| Formula | Case | Method | Remark | Result |
|---|---|---|---|---|
| V_N–2F complex near the Al2O3/Al0.25Ga0.75N(0001) interface | 1.5 Å into the Al0.25Ga0.75N from interface 1, the Ga face, (0001), of Al0.25Ga0.75N against Al2O3 | HSE06 hybrid DFT | one site in one model; a metastable level; includes a wider rearrangement of the stack; this method missed its lab check | (+1/0) charge transition level above the VBM of Al0.25Ga0.75N 3.47 eV; (0/-1) charge transition level above the VBM of Al0.25Ga0.75N 2.60 eV |
| N_O near the SiO2/Al0.25Ga0.75N polar-face interfaces | 5.6 Å into the amorphous SiO2 from interface 1, the metal face, (0001), of Al0.25Ga0.75N against SiO2, at a site bonded to 2 Si | HISS | one site in one model; the same calculation in HSE06 missed its lab check | (+1/0) charge transition level above the VBM of Al0.25Ga0.75N 0.95 eV; (0/-1) charge transition level above the VBM of Al0.25Ga0.75N 3.14 eV |
| vacancy on the Ga site near the interface of Si3N4 on both polar surfaces of Al0.25Ga0.75N | 0.7 Å into the Al0.25Ga0.75N from interface 1, the metal face, (0001), of Al0.25Ga0.75N against Si3N4, at a site bonded to 4 N | HISS | one site in one model; includes a wider rearrangement of the stack; the same calculation in HSE06 missed its lab check | (+1/-1) charge transition level above the VBM of Al0.25Ga0.75N 2.42 eV |